Computed values

## wurtzite CdS, space group P6₃mc (No. 186), doped with Al at 2.78% of the Cd sites (5.5×10^20 cm^-3), regular array of uncharged dopant atoms, r2SCAN+rVV10-optimized cell of the undoped host, spin-orbit effects omitted
HSE06 on r2SCAN geometries results
remark: this method missed its lab check
calculated band-gap change ΔEg for jellium electron doping of the pure host to the same carrier concentration: -0.070 eV
optical gap widening in a charged cell of the undoped host with as many extra electrons and a uniform positive background: 1.053 eV
electron optical effective mass (undoped host, same electron concentration, jellium background): 0.354 m_e
bare plasma energy of the jellium-doped host at the same electron density: 1.47 eV

## Be-doped Si3Ge (P-4m2, 6.25% of Ge sites substituted, 7.5×10²⁰ cm⁻³), chemically ordered alloy, periodic neutral impurities, r2SCAN lattice of the undoped host, spin-orbit coupling neglected
LAK on r2SCAN geometries results
remark: the same calculation in HSE06 missed its lab check
calculated change in Eg on adding as many holes to the undoped host in jellium: 0.030 eV
optical effective mass m*_opt of the dopant-free host with as many holes and a uniform neutralizing background: 0.391 m_e
unscreened ħω_p (undoped host, same hole concentration in jellium): 2.30 eV

## iodine-doped In2O3 (Ia-3) containing 9.5×10²⁰ cm⁻³ of substitutional I_O (2.08% of that sublattice), neutral dopants on a regular lattice, r2SCAN cell of the dopant-free crystal, SOC off
TASK on r2SCAN geometries results
remark: the same calculation in HSE06 missed its lab check
calculated band-gap change ΔEg for jellium electron doping of the pure host to the same carrier concentration: -0.053 eV
optical gap widening in a charged cell of the undoped host with as many extra electrons and a uniform positive background: 1.084 eV
electron optical effective mass (undoped host, same electron concentration, jellium background): 0.395 m_e
bare plasma energy of the jellium-doped host at the same electron density: 1.83 eV

## wurtzite CdSe, space group P6₃mc (No. 186), doped with Cl at 2.78% of the Se sites (4.9×10^20 cm^-3), regular array of uncharged dopant atoms, r2SCAN+rVV10-optimized cell of the undoped host, spin-orbit effects omitted
r2SCAN results
remark: the same calculation in HSE06 missed its lab check
calculated band-gap change ΔEg for jellium electron doping of the pure host to the same carrier concentration: -0.014 eV
optical gap widening in a charged cell of the undoped host with as many extra electrons and a uniform positive background: 1.230 eV
electron optical effective mass (undoped host, same electron concentration, jellium background): 0.332 m_e
bare plasma energy of the jellium-doped host at the same electron density: 1.42 eV

## Sn-substituted AlP (F-43m, 1.56% Sn occupancy on the Al site, 3.8×10²⁰ cm⁻³), neutral dopants on a regular lattice, r2SCAN cell of the dopant-free crystal, SOC off
r2SCAN results
remark: the same calculation in HSE06 missed its lab check
calculated band-gap change ΔEg for jellium electron doping of the pure host to the same carrier concentration: -0.005 eV
electron optical effective mass (undoped host, same electron concentration, jellium background): 0.386 m_e
bare plasma energy of the jellium-doped host at the same electron density: 1.16 eV

## MgZnO2 (Pmc21) with Ga on 12.5% of the Zn sites (2.6×10²¹ cm⁻³), ordered alloy, periodic array of neutral dopants, at the undoped r2SCAN lattice, no spin-orbit coupling
r2SCAN results
remark: the same calculation in HSE06 missed its lab check
calculated band-gap change ΔEg for jellium electron doping of the pure host to the same carrier concentration: -0.062 eV
optical gap widening in a charged cell of the undoped host with as many extra electrons and a uniform positive background: 1.539 eV
electron optical effective mass (undoped host, same electron concentration, jellium background): 0.599 m_e
bare plasma energy of the jellium-doped host at the same electron density: 2.47 eV

## Be-substituted InSb (F-43m, 6.25% Be occupancy on the In site, 9.0×10²⁰ cm⁻³), regular array of uncharged dopant atoms, r2SCAN+rVV10-optimized cell of the undoped host, spin-orbit effects omitted
r2SCAN results
remark: the same calculation in HSE06 missed its lab check
calculated change in Eg on adding as many holes to the undoped host in jellium: 0.008 eV
optical band gap widening (undoped host, same hole concentration, jellium background): 0.621 eV
optical effective mass m*_opt of the dopant-free host with as many holes and a uniform neutralizing background: 0.404 m_e
unscreened ħω_p (undoped host, same hole concentration in jellium): 1.75 eV

## C-substituted GaSb (F-43m, 3.12% C occupancy on the Sb site, 5.5×10²⁰ cm⁻³), regular array of uncharged dopant atoms, r2SCAN+rVV10-optimized cell of the undoped host, spin-orbit effects omitted
LAK on r2SCAN geometries results
remark: the same calculation in HSE06 missed its lab check
calculated change in Eg on adding as many holes to the undoped host in jellium: -0.005 eV
optical band gap widening (undoped host, same hole concentration, jellium background): 0.466 eV
optical effective mass m*_opt of the dopant-free host with as many holes and a uniform neutralizing background: 0.326 m_e
unscreened ħω_p (undoped host, same hole concentration in jellium): 1.52 eV

## Te-doped Si3Ge (P-4m2, 3.12% of Ge sites substituted, 3.8×10²⁰ cm⁻³), chemically ordered alloy, periodic neutral impurities, r2SCAN lattice of the undoped host, spin-orbit coupling neglected
HSE06 on r2SCAN geometries results
remark: this method missed its lab check
calculated band-gap change ΔEg for jellium electron doping of the pure host to the same carrier concentration: -0.044 eV

## MgZnO2:Hf (Pmc2₁, No. 26) with Hf substituting for 3.12% of the Mg (6.6×10²⁰ cm⁻³), chemically ordered alloy, periodic neutral impurities, r2SCAN lattice of the undoped host, spin-orbit coupling neglected
LAK on r2SCAN geometries results
remark: the same calculation in HSE06 missed its lab check
calculated band-gap change ΔEg for jellium electron doping of the pure host to the same carrier concentration: -0.011 eV
optical gap widening in a charged cell of the undoped host with as many extra electrons and a uniform positive background: 1.085 eV
electron optical effective mass (undoped host, same electron concentration, jellium background): 0.504 m_e
bare plasma energy of the jellium-doped host at the same electron density: 1.90 eV

## AlSb (F-43m) with Zn on 3.12% of the Al sites (5.4×10²⁰ cm⁻³), periodic array of neutral dopants, at the undoped r2SCAN+rVV10 lattice, no spin-orbit coupling
r2SCAN results
remark: the same calculation in HSE06 missed its lab check
calculated change in Eg on adding as many holes to the undoped host in jellium: 0.017 eV
optical effective mass m*_opt of the dopant-free host with as many holes and a uniform neutralizing background: 0.419 m_e
unscreened ħω_p (undoped host, same hole concentration in jellium): 1.33 eV